Simulation summary

Within HSE06, Nb on Zr's site next to a vacancy of O in monoclinic ZrO2 in P21/c (charge -2, spin 1/2, on the O site with 4 Zr at a mean 2.21 Å, about C1 symmetry, nucleus: Zr with 7 O at 2.05 to 2.28 Å, 3.47 Å from the atom with the most spin) (remark: not checked against measurements) is found to have a CQ(⁹¹Zr) of -17.6 MHz and a quadrupole asymmetry parameter of 0.65.
Within HSE06, the Sr-N pair (Sr_Hf–N_O) in ordered Hf₀.₅Zr₀.₅O₂ in Pc, No. 7 (polar orthorhombic phase, Hf and Zr in alternate (001) planes, charge +2, spin 1/2, on the O site with 2 Hf and 1 Zr at a mean 2.11 Å, about C1 symmetry, nucleus: Zr with 7 O at 2.05 to 2.44 Å, 3.3 Å from the atom with the most spin) is found to have a CQ(⁹¹Zr) of -58.6 MHz, a quadrupole asymmetry parameter of 0.47, a spin density integrated over the atom's Voronoi cell of 0.007 electrons, a s-orbital spin population in the atom's PAW sphere of 0.002 electrons, a p-orbital spin population in the atom's PAW sphere of 0.001 electrons and an integrated d spin density inside the atomic PAW sphere of 0.002 electrons.